Simulation summary

| compound | theory | remark | transition-state Cu–Cl bond length for the bond being broken [Å] | aluminum-chlorine distance in the activated complex (bond being formed) [Å] | magnitude of the TS imaginary frequency with the slab atoms held fixed [cm-1] | Q_ads^TS (Bader, net) [e] | change in forward activation energy on including zero-point energy [eV] |
|---|---|---|---|---|---|---|---|
| *AlI3 + *CuCl → *AlClI3 + *Cu on Al-terminated θ-phase CuAl2(001) | rev-vdW-DF2 | further bonds break past the saddle | 2.98 | 2.68 | 64 | -2.08 | -0.01 |